hexagonal lanthanum oxide, substitutional carbon impurity at the oxygen site, net magnetization 0 μB (q = +4), 1 μB (q = +3), metastable geometry for q = +3 by r2SCAN meta-GGA (remark: it has rearranged away from the named sites; one charge is never the lowest (negative U); from an extrapolated curve; such barriers missed their lab check, and real ones can be far lower) -> height of the crossing point above the initial-state minimum in the configuration coordinate diagram, electron capture at q = +4 0.06 eV
amorphous phase of In-Ga-Zn-O with 1:4:1 cation stoichiometry, O atom (neighbours Ga at 1.91 Å (which has 5 O), In at 2.06 Å (5 O), In at 2.16 Å (6 O)), defect-free, melt-quenched sample 3, broadened by 1 eV, energy scale aligned to the experimental peak of ZnO by r2SCAN with half a core hole (remark: such values missed their lab check; a learned potential made the glass) -> O K-edge absorption onset at a cross section of 0.25 Mb 531.55 eV, O K-edge XAS centroid (528–548 eV) 538.74 eV, energy position of peak 1 of 2 in the O K-edge X-ray absorption near-edge structure 534.1 eV, O K-edge photoabsorption peak location (no. 2 of 2) 538.7 eV